DFT results

Cu18Sr17LiP18 in P3m1 by HSE06 -> calculated band gap E_g 0.00 eV
breyite (CaSiO3) in P-1 by HSE06 -> calculated band gap E_g 6.60 eV
SnCd4Ag8Si3S16 in I-4m2 by r2SCANh -> calculated band gap E_g 1.81 eV
Al2Ca3O6 in R-3 by r2SCAN -> calculated band gap E_g 3.96 eV
Rb2Se3 in Cmc21 by HSE06 -> calculated band gap E_g 1.57 eV
Sr2IrO5 in Pnma by HSE06 -> calculated band gap E_g 1.94 eV
Ti8Pb8O23 in Pm by r2SCAN+U -> calculated band gap E_g 0.25 eV
ScBiO3 in C2/c by G0W0 with spin-orbit coupling -> calculated band gap E_g 3.92 eV